Simulation summary

We ran r2SCAN ΔSCF on an O atom (of a hydroxyl; neighbours Ga at 1.88 Å (which has 4 O), Ga at 1.91 Å (5 O); H at 0.984 Å; 0.98 Å from the defect) at interstitial H (charge +1; as a hydroxyl; nearest metals Ga at 2.6 Å, Ga at 2.6 Å, Ga at 2.7 Å, Ga at 3.1 Å and In at 3.3 Å) in amorphous oxide of In and Ga in the atomic ratio 1:2 (remark: a learned potential made the glass; includes a lasting rearrangement of the glass; without the cell's charged background, about 0.2 eV higher per unit of positive charge) and found that its core-electron binding energy shift ΔCEBE of O 1s from the O mean in the defect-free film is 1.62 eV.
We ran RPBE//rev-vdW-DF2 on Rh(CH2CHCH2)2 adsorbed on Rh(111) with an N precoverage of 3.8 nm⁻² (surface cell area 1.57 nm²) (remark: the same calculation in rev-vdW-DF2 missed its lab check on clean surfaces; the clean surface was searched harder than the layer; the clean surface's cell may differ in width) and found that its change in adsorption energy relative to the clean surface (positive = weaker binding) is 0.31 eV.
We ran r2SCAN ΔSCF on r2SCAN+rVV10 geometries on a surface W atom (bonded to 10 W, and to B of the adsorbate; level with the adsorbate-free surface's top heavy atom) beside the adsorbed product of the step BCl3 → BCl2* + Cl* on adsorbate-free W(110) (at a coverage of 0.88/nm²) (remark: its lab check passed, but had no case like this; the product may have lower forms) and found that its W 4f7/2 BE (vs. EF, one-point calibration to experiment) is 30.94 eV, its W 4f7/2 binding energy shift relative to the substrate peak is -0.45 eV, its initial-state component of the W 4f7/2 binding energy shift with respect to the substrate line is -0.35 eV and its core-hole screening contribution to the W 4f7/2 BE shift relative to the substrate signal is -0.10 eV.
When Hf on Si's site near the interface of orthorhombic Hf0.5Zr0.5O2(100) on amorphous SiO2 (1.2 Å into the amorphous SiO2 from interface 2, at a site bonded to 4 O) is calculated with TASK (remark: one site in one model; a metastable level in HSE06; its rebonding leaves an atom further out short of a bond; involves a charge at which the stack's own anions bond to each other; the same calculation in HSE06 missed its lab check), the trap level Et(+2/+1) referenced to EV of orthorhombic Hf0.5Zr0.5O2 is 0.79 eV.
We ran optB88-vdW//rev-vdW-DF2 on adsorbed HCOO on Ru(0001) with preadsorbed CH2CHCHCH2 at 2.0 per nm² (surface cell area 1.02 nm²) (remark: the same calculation in rev-vdW-DF2 missed its lab check on clean surfaces) and found that its formation energy taking H2O(g), CH4(g) and H2(g) as reference states is 0.49 eV and its change in adsorption energy relative to the clean surface (positive = weaker binding) is -0.05 eV.
We ran r2SCAN+rVV10 on rev-vdW-DF2 geometries on an ordered monolayer of the carboxylic acid C5H10O2 (R-COOH → RCOO* + ½ H2, R = butyl) on bare Cu(110) (remark: this kind of calculation missed its lab check) and found that its grafting density giving the lowest per-molecule energy (of 3.72, 4.46 and 5.58) is 4.46 molecules/nm².
We ran LDA on r2SCAN+rVV10 geometries on a Pca2_1 HfO2 (010) slab in vacuum (2 cation layers) (polar c axis, coverage of 2 H2O per 26 Å² on each face) (remark: the same calculation in r2SCAN+rVV10 missed its lab check; the bare film is only metastable) and found that its adsorption energy per H2O relative to the bare film (negative if favorable) is -2.041 eV.
When diffusion of the Se_C-V_C complex in C (space group Fd-3m, #227) (path: the lowest for long-range travel, charge 0) is calculated with r2SCAN (remark: depends on the cell's size; a rival form or path lies close; this method missed its lab check), the ΔP_min, lowest principal value of the transition-state elastic dipole tensor less the orientational average of the ground-state one (P > 0 for expansion) is -26.1 eV, the second-largest eigenvalue of the migration dipole tensor P_sad − ⟨Pgs⟩, ground state averaged over its orientations, positive sign for dilation is 25.0 eV and the largest principal value of the saddle-point elastic dipole tensor relative to the orientationally averaged ground-state dipole tensor (positive for lattice expansion) is 40.3 eV.
When phosphorus trapped by the carbon vacancy in TaC (space group Fm-3m, #225) (C vacancy creation plus P insertion beside 6 Ta, chemical potentials set by P2 gas and pure carbon) is calculated with PBEsol on rescaled r2SCAN geometries (remark: not checked against measurements), the E_sol (no ZPE) is 0.95 eV and the solution energy E_sol with r²SCAN ZPE is 1.01 eV.
We ran r2SCAN on an O atom (bonded to 3 In and 1 Ga at 2.00 to 2.18 Å) in amorphous oxide of In and Ga in the atomic ratio 2:1 (melt-quench model no. 7, without defects) (remark: such values missed their lab check; a learned potential made the glass) and found that its C_Q(¹⁷O) is -1.06 MHz and its η (EFG) is 0.31.
When the band of the Si-O stretch of OH bonded to Si (mixed with the motion of the slab's own bonds; bend of OH bonded to Si; 2 modes per cell) at the reacting site before the step O-SiMe3* + InMe3 → O-InMe2* + SiMe4 (earlier: SiMe3(NMe2) binds at O-H and loses NMe2 as HNMe2) on Q³ α-cristobalite SiO2(101) surface (4.9 SiOH nm⁻²) (cell area 1.6 nm²) is calculated with PBEsol (remark: such values missed their lab check in r2SCAN+rVV10), the intensity-weighted average harmonic wavenumber is 954 1/cm.
When an O atom (of a hydroxyl; neighbours Zn at 1.92 Å (which has 3 O), Zn at 1.96 Å (4 O), Zn at 2.38 Å (6 O); H at 0.977 Å; 0.98 Å from the defect) at interstitial H (charge -1; as a hydroxyl; nearest metals Zn at 2.4 Å, Zn at 2.5 Å, Ga at 2.6 Å, Ga at 2.7 Å and Zn at 2.7 Å) in amorphous oxide of Ga and Zn in the atomic ratio 1:1 is calculated with HSE06 ΔSCF on r2SCAN geometries (remark: a learned potential made the glass; metals trap two of the electrons; includes a lasting rearrangement of the glass; without the cell's charged background, about 0.2 eV higher per unit of positive charge), the core-electron binding energy shift ΔCEBE of O 1s from the O mean in the defect-free film is 0.09 eV.
When a Ga atom (bonded to 4 O; 3.88 Å from the defect) at interstitial H (charge -1; as a hydroxyl; nearest metals Ga at 2.3 Å, Ga at 2.5 Å, In at 2.6 Å, Ga at 2.6 Å and In at 2.9 Å) in amorphous In-Ga oxide (In:Ga = 1:1) is calculated with HSE06 on r2SCAN geometries (remark: such values missed their lab check; a learned potential made the glass; metals trap two of the electrons, and in HSE06 such forms are almost never as stable as charge +1; includes a lasting rearrangement of the glass; the sign means little, as η is near 1), the ⁷¹Ga NMR quadrupolar coupling parameter C_Q is -13.4 MHz.
When an ordered monolayer of the alcohol C12H26O (R-OH → RO* + ½ H2, R = dodecyl) on bare Co(0001) (3.81 molecules per nm², 1 per cell) is calculated with r2SCAN+rVV10 on rev-vdW-DF2 geometries (remark: not checked against measurements; uncertain by about 0.2 μB), the m_spin(coated FM slab) − m_spin(uncoated FM slab) is 0.4 μB per molecule.
We ran PBEsol on HSE06 geometries on the complex formed by C incorporated on the O sublattice and Al incorporated on the Zr sublattice in monoclinic ZrO2 (charge +2, spin 1/2, on the O site with 3 Zr at a mean 2.09 Å, about C1 symmetry, nucleus: Zr with 7 O at 2.08 to 2.30 Å, 3.21 Å from the atom with the most spin) (remark: the isotropic part is numerically unsure by about 3 MHz; the isotropic part lacks core polarization) and found that its ⁹¹Zr Fermi contact term A_iso is -23.7 MHz.
When a Zn atom (bonded to 4 O at 1.90 to 2.01 Å) in a-InGaZnO (In:Ga:Zn = 5:1:3) (melt-quench model no. 6, without defects) is calculated with HSE06 on r2SCAN geometries (remark: such values missed their lab check; a learned potential made the glass), the C_Q(⁶⁷Zn) is -20.4 MHz.
When the bond-breaking step that turns adsorbed Al(CH3)2ClF into adsorbed Al(CH3)2Cl plus fluorine adatom on Al/Ru-terminated RuAl(110) is calculated with optB88-vdW//rev-vdW-DF2 (remark: this method puts whole depositions too far uphill; an adsorbate has partly split), the surface reaction energy ΔE, each adsorbate in its own cell is 0.13 eV.
When an O atom (bonded to 2 In and 1 Ga; 3.80 Å from the defect) at interstitial H (charge +1; as a hydroxyl; nearest metals Ga at 2.3 Å, Ga at 2.4 Å, Zn at 2.5 Å, Zn at 2.6 Å and Ga at 3.1 Å) in a-InGaZnO (In:Ga:Zn = 1:4:1) is calculated with r2SCAN (remark: such values missed their lab check; a learned potential made the glass), the C_Q(¹⁷O) is 5.51 MHz and the η (EFG) is 0.26.
We ran r2SCAN ΔSCF on r2SCAN+rVV10 geometries on a surface Si atom (bonded to 2 Si and 4 Ti, and to C of the adsorbate; 0.2 Å above the adsorbate-free surface's top heavy atom) beside intact adsorbed CH3 on bare C54-TiSi2(001) (coverage 0.64 per nm²) (remark: its lab check passed, but had no case like this; the thin slab distorts; the surface is metastable, as it has a lower form) and found that its Si 2p3/2 BE (vs. EF, one-point calibration to experiment) is 99.40 eV, its Si 2p3/2 binding energy shift relative to the substrate peak is 0.42 eV, its initial-state component of the Si 2p3/2 binding energy shift with respect to the substrate line is 0.40 eV and its core-hole screening contribution to the Si 2p3/2 BE shift relative to the substrate signal is 0.02 eV.
When the band of the bend of OH bonded to two Al (the 2nd highest in wavenumber of 3 such; one mode per cell) at the reacting site after the step O-H* + O-Hf(OH)3* → (O)2Hf(OH)2* + H2O (earlier: HfCl4 binds at O-H and loses Cl as HCl, then H2O replaces the grafted group's Cl with OH, releasing HCl (three times)) on hydroxylated α-Al2O3(0001) (15.3 bridging OH/nm²) (cell area 1.4 nm²) is calculated with PBEsol (remark: not checked against measurements; the product may have lower forms; rough, from few k-points), the absolute IR intensity A per cell (E ∥ surface, both directions summed) is 370 km/mol.
We ran r2SCAN on HSE06 geometries on the complex formed by Zr incorporated on the Ga sublattice and Li incorporated on the Ga sublattice in monoclinic Ga2O3 (charge 0, spin 1/2, on the Ga site with 4 O at a mean 1.84 Å and the Ga site with 6 O at a mean 2.00 Å, about C1 symmetry, nucleus: Ga with 4 O at 1.83 to 1.86 Å, 3.29 Å from the atom with the most spin) (remark: the isotropic part lacks core polarization; in a test radical the isotropic part was over 25% off the all-electron value) and found that its Fermi contact term for ⁶⁹Ga is -23.4 MHz and its ⁶⁹Ga anisotropic hyperfine parameter b (A∥ = a + 2b) is 0.62 MHz.
We ran rev-vdW-DF2 on CF2CCHCCF adsorbed on Al/Cu-terminated θ-CuAl2(101) and found that its shortest C–Al bond length between adsorbate and surface is 1.97 angstrom, its shortest C–Cu bond length between adsorbate and surface is 2.12 angstrom, its r_max(F–C), adsorbate-internal bonds is 1.41 angstrom, its maximum C-C bond length within the adsorbate is 1.48 angstrom and its adsorbate C–H bond length is 1.10 angstrom.
When the reaction SiH4* + Br* → SiH3* + HBr* on Si-terminated Mo3Si(110) precovered with 7.4 Br per nm² (1.35 nm² cell) is calculated with rev-vdW-DF2 (remark: this method missed its lab check on clean surfaces' barriers; the layer rearranges into a higher form than its reference, and a lower one may exist; an adsorbed state may be short-lived; the barrier may be too high, as the path starts above the reactants' lowest state; only an estimate, as no saddle converged), the reverse activation energy relative to the separately adsorbed products is 2.84 eV.
When an isolated Ag atom on bare Si(100) with tilted surface dimers in p(2×2) order is calculated with r2SCAN+rVV10 (remark: this method missed its lab check on metal adatoms), the energy change on adsorbing an isolated atom on the surface (negative if bound) is -2.785 eV.
When the second intermediate in the aqueous cleavage of the Si-N bond of Si(OSiH3)(NH2)2-NHSiH3 (a cluster model of silicon oxynitride) by HF with H3PO4 (3 further explicit waters, etchant at 1 mol/L, its parts already together, associative path; at this point: adduct) is calculated with ωB97M-V/SMD//B3LYP-D4, the WBI of the Si–N bond to the leaving group is 0.83, the IAO charge on the central Si atom is 1.83 e, the IAO atomic charge on the departing N atom is -1.17 e and the Wiberg bond order of the new Si–F bond is 0.49.
When Pd_Zr substitutional defect in amorphous ZrB2 (averaged over the different sites) is calculated with r2SCAN (remark: not checked against measurements; a learned potential made the glass; some hops end in hardly any well; sites were chosen for an easy hop of the host's atom), the barrier to jump into a neighbouring Zr vacancy is 0.73 eV.
We ran r2SCAN on an O atom (bonded to 2 Ga and 1 Zn; to 2 Ga and 2 Zn without the defect; 2.08 Å from the defect) at an O vacancy (charge 0; the missing O was bonded to 3 Ga; nearest metals Ga at 1.5 Å, Ga at 1.6 Å, Ga at 2.2 Å, Ga at 3.1 Å and Zn at 3.5 Å) in amorphous oxide of Ga and Zn in the atomic ratio 5:1 (remark: not checked against measurements; a learned potential made the glass; with the core hole its sign may differ) and found that its initial-state O 1s core-level shift (CLS) from the mean O binding energy in the defect-free film is 0.33 eV and its defect-induced initial-state shift in the O 1s binding energy of the same atom is 0.13 eV.
When InAlP2 (P-4m2) containing 1.4×10²¹ Cd atoms/cm³ in place of 12.5% of the In atoms (non-SOC calculation, ordered alloy host at its undoped r2SCAN lattice constants, periodic neutral impurity array) is calculated with TASK on r2SCAN geometries (remark: the same calculation in HSE06 missed its lab check), the Drude effective mass for an equal density of holes in the rigid bands of the undoped host is 0.676 m₀ and the unscreened plasma energy Ep for an equal density of holes in the frozen band structure of the undoped crystal is 1.67 eV.
When the reaction Si-O + H2 → Si-H + H-O of one molecule with one Si-O bond in amorphous Si44O66 (SiOₓ, x = 1.5) (one typical site, bond length 1.63 Å, attacked Si bound to 3 O and 1 Si, leaving O bound to 2 Si with a bond angle of 146°) is calculated with r2SCAN+rVV10 (remark: this method missed its lab check on reaction energies; the glass is a bond-switching model), the Gibbs energy of reaction ΔrG (25 °C, all partial pressures 1 bar) is 2.20 eV, the Gibbs energy of reaction ΔrG (400 °C, all partial pressures 1 bar) is 2.67 eV and the Gibbs energy of reaction ΔrG (900 °C, all partial pressures 1 bar) is 3.30 eV.
We ran r2SCAN on vacancy-mediated Ti diffusion in Ru2Al3 (space group I4/mmm, #139) (substitutional on the Al site, paired with an Al vacancy, chemical potentials limited by the elemental phases or spontaneous vacancy formation, competing compounds neglected) (remark: this method missed its lab check; a lower, disordered structure isn't counted; an upper bound; diffusion in real samples may be far faster) and found that its Ea for diffusion, equilibrium cv, Ru-rich is 3.06 eV and its Ea for diffusion, equilibrium cv, Al-rich is 4.34 eV.
We ran RPBE on an N dangling bond (backed by three Ga) near the interface of Al2SiO5 on GaN(0001) (1.0 Å into the GaN from interface 2, the N face, (000-1), of GaN against Al2SiO5, total charge 0, reaction: N-H + H′2 → N-H′ + HH′) (remark: one path at one site in one model; not checked against measurements) and found that its ΔE‡ (forward) is 2.09 eV, its back-reaction barrier, Eb,rev is 2.09 eV and its reaction energy is 0.00 eV.
We ran rev-vdW-DF2 on a bilayer of MoSiGeN4 (N-Ge-N-Mo-N-Si-N from the bottom) on MoSiGeN4 (N-Si-N-Mo-N-Ge-N from the bottom) sliding from AbBcBbA BcCaCcB to AbBcBbA CaAbAaC stacking (stacking sequence read from the bottom up, capital letters denote anions) (remark: not checked against measurements) and found that its shear domain wall energy γDW from the Frenkel-Kontorova model is 1.469 eV/nm, its tensile-type domain boundary energy (Frenkel-Kontorova) is 2.479 eV/nm and its width of a tensile domain wall in the Frenkel–Kontorova model is 11.81 nm.